Simulation summary

GaAs:Mn (F-43m, N_Mn = 6.9×10²⁰ cm⁻³, 3.12% of Ga sites), neutral dopants in a periodic supercell, lattice constants fixed at the undoped r2SCAN values, -43m site symmetry, without SOC; TASK on r2SCAN geometries (remark: not checked against measurements); Fermi-surface band velocity as a fraction of the undoped band's, corrected for folding by the dopant superlattice: 0.94; band-unfolding weight on the Fermi surface: 84 %; Mn character of the band at the Fermi surface: 7.4 %; replaced-atom character of the undoped band at the Fermi surface: 0.8 %
F-43m GaP with [Cd_Ga] = 1.5×10²¹ cm⁻³ (6.25% of Ga sites), periodically repeated neutral dopants, lattice constants fixed at the undoped r2SCAN values, no SOC; TASK on r2SCAN geometries (remark: not checked against measurements); Fermi-surface band velocity as a fraction of the undoped band's, corrected for folding by the dopant superlattice: 0.94; band-unfolding weight on the Fermi surface: 73 %; Cd character of the band at the Fermi surface: 6.8 %; replaced-atom character of the undoped band at the Fermi surface: 1.7 %
ZnO (P63mc) at a doping level of 1.2×10²¹ cm⁻³ (2.78% substitution of Zn by Ce), dopants neutral and periodically arranged, cell fixed at undoped r2SCAN, Wyckoff site symmetry m, no SOC; HSE06 on r2SCAN geometries (remark: not checked against measurements; another form is close in energy, and other methods may prefer it); Fermi-surface band velocity as a fraction of the undoped band's, corrected for folding by the dopant superlattice: 1.01; band-unfolding weight on the Fermi surface: 93 %; Ce character of the band at the Fermi surface: 2.5 %; replaced-atom character of the undoped band at the Fermi surface: 1.3 %
hexagonal GaN (P63mc) in which Cl substitutes for 1.39% of the N (dopant concentration 6.1×10²⁰ cm⁻³), periodically repeated neutral dopants, lattice constants fixed at the undoped r2SCAN values, no SOC; DFT (r2SCAN) (remark: not checked against measurements); Fermi-surface band velocity as a fraction of the undoped band's, corrected for folding by the dopant superlattice: 0.99; band-unfolding weight on the Fermi surface: 93 %; Cl character of the band at the Fermi surface: 0.4 %; replaced-atom character of the undoped band at the Fermi surface: 0.9 %
2H-MoS2 (P63/mmc) substitutionally doped with ruthenium to 7.7×10²⁰ cm⁻³ (4.17% of the molybdenum sites), bulk layered crystal, periodic neutral dopants, undoped r2SCAN+rVV10 lattice, site symmetry mm2, no SOC; HSE06 on r2SCAN+rVV10 geometries (remark: not checked against measurements; another form is close in energy, and other methods may prefer it); doped-to-undoped conduction band velocity ratio at the filling level for one electron per dopant, corrected for supercell band folding: 0.87; unfolded CB spectral weight at EF assuming 1 e⁻ per dopant: 80 %; Ru character of the conduction band at the Fermi level corresponding to one electron per dopant: 2.5 %; projection of the pristine host conduction band onto the atom the dopant replaces, at the Fermi energy assuming one electron per dopant: 2.9 %
heavily lead-doped 3C-SiC (F-43m, doping concentration 1.5×10²¹ cm⁻³, 3.12% Si-site substitution), periodically repeated neutral dopants, lattice constants fixed at the undoped r2SCAN values, no SOC; DFT (r2SCAN) (remark: not checked against measurements); doped-to-undoped conduction band velocity ratio at the filling level for one electron per dopant, corrected for supercell band folding: 0.98; unfolded CB spectral weight at EF assuming 1 e⁻ per dopant: 93 %; Pb character of the conduction band at the Fermi level corresponding to one electron per dopant: 2.3 %; projection of the pristine host conduction band onto the atom the dopant replaces, at the Fermi energy assuming one electron per dopant: 2.3 %
α-Ga2O3 (R-3c) with Si on 3.12% of the Ga sites (1.3×10²¹ cm⁻³), periodic array of neutral dopants, at the undoped r2SCAN lattice, no spin-orbit coupling; DFT (r2SCAN) (remark: not checked against measurements); Fermi-surface band velocity as a fraction of the undoped band's, corrected for folding by the dopant superlattice: 0.99; band-unfolding weight on the Fermi surface: 99 %; Si character of the band at the Fermi surface: 0.8 %; replaced-atom character of the undoped band at the Fermi surface: 1.6 %
Zn2SnO4 (P4122) with Hf on 6.25% of the Sn sites (7.7×10²⁰ cm⁻³), periodic array of neutral dopants, at the undoped r2SCAN lattice, no spin-orbit coupling; DFT (r2SCAN) (remark: not checked against measurements); doped-to-undoped conduction band velocity ratio at the filling level for one electron per dopant, corrected for supercell band folding: 0.99; unfolded CB spectral weight at EF assuming 1 e⁻ per dopant: 98 %; Hf character of the conduction band at the Fermi level corresponding to one electron per dopant: 0.3 %; projection of the pristine host conduction band onto the atom the dopant replaces, at the Fermi energy assuming one electron per dopant: 1.3 %
ZnO (P63mc) at a doping level of 1.2×10²¹ cm⁻³ (2.78% substitution of Zn by As), dopants neutral and periodically arranged, cell fixed at undoped r2SCAN, Wyckoff site symmetry m, no SOC; DFT (r2SCAN) (remark: not checked against measurements; another form is close in energy, and other methods may prefer it); Fermi-surface band velocity as a fraction of the undoped band's, corrected for folding by the dopant superlattice: 0.92; band-unfolding weight on the Fermi surface: 90 %; As character of the band at the Fermi surface: 2.2 %; replaced-atom character of the undoped band at the Fermi surface: 1.2 %
HfS2 (P-3m1) with N on 2.08% of the S sites (6.2×10²⁰ cm⁻³), bulk layered crystal, periodic array of neutral dopants, at the undoped r2SCAN+rVV10 lattice, no spin-orbit coupling; HSE06 on r2SCAN+rVV10 geometries (remark: not checked against measurements); Fermi-surface band velocity as a fraction of the undoped band's, corrected for folding by the dopant superlattice: 0.97; band-unfolding weight on the Fermi surface: 94 %; N character of the band at the Fermi surface: 0.4 %; replaced-atom character of the undoped band at the Fermi surface: 2.0 %
InGaZnO4 (R3m) with [Y_In] = 7.7×10²⁰ cm⁻³ (6.25% of all In sites), periodically doped crystal, Ga and Zn segregated by layer, neutral dopants, cell held at the pristine r2SCAN size and shape, no spin-orbit interaction; DFT (r2SCAN) (remark: not checked against measurements); doped-to-undoped conduction band velocity ratio at the filling level for one electron per dopant, corrected for supercell band folding: 1.01; unfolded CB spectral weight at EF assuming 1 e⁻ per dopant: 97 %; Y character of the conduction band at the Fermi level corresponding to one electron per dopant: 0.4 %; projection of the pristine host conduction band onto the atom the dopant replaces, at the Fermi energy assuming one electron per dopant: 1.8 %
Zn2SnO4 (P4122) with In on 3.12% of the Zn sites (7.7×10²⁰ cm⁻³), periodic array of neutral dopants, site beside 6 O, at the undoped r2SCAN lattice, site symmetry 2, no spin-orbit coupling; LAK on r2SCAN geometries (remark: not checked against measurements; another form is close in energy, and other methods may prefer it); Fermi-surface band velocity as a fraction of the undoped band's, corrected for folding by the dopant superlattice: 1; band-unfolding weight on the Fermi surface: 99 %; In character of the band at the Fermi surface: 2.0 %; replaced-atom character of the undoped band at the Fermi surface: 0.6 %
R3m InGaZnO4 with 11.1% of the Zn atoms replaced by Lu (1.4×10²¹ cm⁻³), periodically doped crystal, Ga and Zn segregated by layer, neutral dopants, cell held at the pristine r2SCAN size and shape, no spin-orbit interaction; TASK on r2SCAN geometries (remark: not checked against measurements); Fermi-surface band velocity as a fraction of the undoped band's, corrected for folding by the dopant superlattice: 1; band-unfolding weight on the Fermi surface: 99 %; Lu character of the band at the Fermi surface: 0.9 %; replaced-atom character of the undoped band at the Fermi surface: 0.8 %
InAs:P (F-43m, N_P = 5.6×10²⁰ cm⁻³, 3.12% of As sites), without spin-orbit coupling, r2SCAN+rVV10 cell size and shape kept as before doping, periodically spaced neutral dopants; DFT (r2SCAN) (remark: not checked against measurements); doped-to-undoped conduction band velocity ratio at the filling level for one electron per dopant, corrected for supercell band folding: 0.99; unfolded CB spectral weight at EF assuming 1 e⁻ per dopant: 100 %; P character of the conduction band at the Fermi level corresponding to one electron per dopant: 1.3 %; projection of the pristine host conduction band onto the atom the dopant replaces, at the Fermi energy assuming one electron per dopant: 1.1 %
SiGe (F-43m) with Be on 6.25% of the Ge sites (1.5×10²¹ cm⁻³), ordered alloy, periodic array of neutral dopants, at the undoped r2SCAN lattice, no spin-orbit coupling; LAK on r2SCAN geometries (remark: not checked against measurements); Fermi-surface band velocity as a fraction of the undoped band's, corrected for folding by the dopant superlattice: 0.98; band-unfolding weight on the Fermi surface: 81 %; Be character of the band at the Fermi surface: 4.0 %; replaced-atom character of the undoped band at the Fermi surface: 3.6 %
F-43m GaSb with [Si_Sb] = 1.1×10²¹ cm⁻³ (6.25% of Sb sites), without spin-orbit coupling, r2SCAN+rVV10 cell size and shape kept as before doping, periodically spaced neutral dopants; HSE06 on r2SCAN geometries (remark: not checked against measurements); Fermi-surface band velocity as a fraction of the undoped band's, corrected for folding by the dopant superlattice: 1; band-unfolding weight on the Fermi surface: 99 %; Si character of the band at the Fermi surface: 2.7 %; replaced-atom character of the undoped band at the Fermi surface: 4.8 %
2H-MoSe2 (P63/mmc) with Ru on 4.17% of the Mo sites (6.7×10²⁰ cm⁻³), bulk layered crystal, periodic array of neutral dopants, at the undoped r2SCAN+rVV10 lattice, site symmetry mm2, no spin-orbit coupling; LAK on r2SCAN+rVV10 geometries (remark: not checked against measurements; another form is close in energy, and other methods may prefer it); doped-to-undoped conduction band velocity ratio at the filling level for one electron per dopant, corrected for supercell band folding: 0.98; unfolded CB spectral weight at EF assuming 1 e⁻ per dopant: 76 %; Ru character of the conduction band at the Fermi level corresponding to one electron per dopant: 2.7 %; projection of the pristine host conduction band onto the atom the dopant replaces, at the Fermi energy assuming one electron per dopant: 3.1 %
F-43m AlAs with [Se_As] = 1.4×10²¹ cm⁻³ (6.25% of As sites), periodically repeated neutral dopants, lattice constants fixed at the undoped r2SCAN values, no SOC; HSE06 on r2SCAN geometries (remark: not checked against measurements); Fermi-surface band velocity as a fraction of the undoped band's, corrected for folding by the dopant superlattice: 1.03; band-unfolding weight on the Fermi surface: 97 %; Se character of the band at the Fermi surface: 4.2 %; replaced-atom character of the undoped band at the Fermi surface: 2.2 %
Tl-doped InP (F-43m, 6.1×10²⁰ cm⁻³, 3.12% of In sites substituted), periodic impurity array (q = 0), undoped r2SCAN+rVV10 latt. params., w/o SOC; HSE06 on r2SCAN geometries (remark: not checked against measurements); doped-to-undoped conduction band velocity ratio at the filling level for one electron per dopant, corrected for supercell band folding: 0.98; unfolded CB spectral weight at EF assuming 1 e⁻ per dopant: 97 %; Tl character of the conduction band at the Fermi level corresponding to one electron per dopant: 5.4 %; projection of the pristine host conduction band onto the atom the dopant replaces, at the Fermi energy assuming one electron per dopant: 1.8 %
AlP:S (F-43m, N_S = 7.6×10²⁰ cm⁻³, 3.12% of P sites), periodically repeated neutral dopants, lattice constants fixed at the undoped r2SCAN values, no SOC; HSE06 on r2SCAN geometries (remark: not checked against measurements); Fermi-surface band velocity as a fraction of the undoped band's, corrected for folding by the dopant superlattice: 1.01; band-unfolding weight on the Fermi surface: 92 %; S character of the band at the Fermi surface: 3.1 %; replaced-atom character of the undoped band at the Fermi surface: 1.4 %
Fd-3m Ge_(1−x)Mg_x with x = 0.781% (3.4×10²⁰ substitutional Mg atoms per cm³), periodic neutral impurities, r2SCAN lattice of the undoped host, spin-orbit coupling neglected, conduction band minimum taken at the L point; TASK on r2SCAN geometries (remark: not checked against measurements; the band is ill-defined at some k-points; the mass is rough, as the band is strongly mixed); Fermi-surface band velocity as a fraction of the undoped band's, corrected for folding by the dopant superlattice: 0.82
InSb:S (F-43m, N_S = 9.0×10²⁰ cm⁻³, 6.25% of Sb sites), without spin-orbit coupling, r2SCAN+rVV10 cell size and shape kept as before doping, periodically spaced neutral dopants; HSE06 on r2SCAN geometries (remark: not checked against measurements; the mass is rough, as the band is strongly mixed); Fermi-surface band velocity as a fraction of the undoped band's, corrected for folding by the dopant superlattice: 0.92
R3m InGaZnO4 with 11.1% of the Zn atoms replaced by Ge (1.4×10²¹ cm⁻³), layered Ga/Zn ordering, periodically repeated neutral impurities of Cs symmetry, r2SCAN lattice of the pure host crystal, spin-orbit coupling not included; DFT (r2SCAN) (remark: not checked against measurements); Fermi-surface band velocity as a fraction of the undoped band's, corrected for folding by the dopant superlattice: 1.05; band-unfolding weight on the Fermi surface: 93 %; Ge character of the band at the Fermi surface: 2.8 %; replaced-atom character of the undoped band at the Fermi surface: 1.1 %
Si3Ge (P-4m2) with B on 1.04% of the Si sites (3.8×10²⁰ cm⁻³), ordered alloy, periodic array of neutral dopants, site beside 4 Si, at the undoped r2SCAN lattice, site symmetry -42m, no spin-orbit coupling; DFT (r2SCAN) (remark: not checked against measurements; another form is close in energy, and other methods may prefer it); Fermi-surface band velocity as a fraction of the undoped band's, corrected for folding by the dopant superlattice: 1; band-unfolding weight on the Fermi surface: 99 %; B character of the band at the Fermi surface: 1.1 %; replaced-atom character of the undoped band at the Fermi surface: 0.7 %